DFT results

ZnInGaO4 in No. 160, aluminum-on-gallium substitution (Al_Ga), ordered crystal model, 1E20/cm3 uncharged defects, 300 K, relaxation-time approx. by r2SCAN + T-matrix and Boltzmann transport (remark: this method missed its lab check; the real, disordered material conducts heat much less well) -> mean free path below which phonons carry 50% of the heat 160 nm